First-principles data

Formula & Method & Remark & n-type Schottky barrier height [eV] & p-type Schottky barrier height [eV] & experiment \\
\hline
TaN/Ge(001) interface & r2SCAN with HSE06 band edges & this method failed its lab check & 0.62 & 0.03 & TaN on Ge: Schottky barrier for electrons = 0.22 eV (n-type, sputtered nitride with 54.2% N) \\